DFT results

Q: What does r2SCAN+rVV10 give for the etch step *MoCl2 + *Cl → MoCl3(g) (the Mo is an adatom, and takes Cl from the terrace) on Mo(110) with 0.9 Cl/nm² on the terrace (1.12 nm² cell) (remark: not checked against measurements)?
A: The reaction energy, final state the adsorbed product in its most stable form found is 0.73 eV.

Task: estimate the r2SCAN+rVV10//rev-vdW-DF2 result for the reaction Ru(Me-amd)* → Ru(CH3NC(CH2)NCH3)* + H* on Ru(10-11) (Me-amd: N,N'-dimethylacetamidinate) (remark: this method puts whole depositions too far uphill).
Answer: ΔE_rxn (species adsorbed separately) -0.39 eV